formula	space group	functional	effective hole mass m_h* along the direction of smallest mass [m_0]	effective hole mass m_h* along the direction of largest mass [m_0]	valence-band DOS effective mass [m_0]	energy separation between the highest and second-highest valence bands at the VBM k-point [eV]	minimum splitting between the top two valence bands near the VBM [eV]	magnitude of the exchange splitting of the valence band edge [eV]
orthorhombic LiMnNiO4	Imma	r²SCAN+U	1.34	2.99	2.00	0.01	0.01	1.28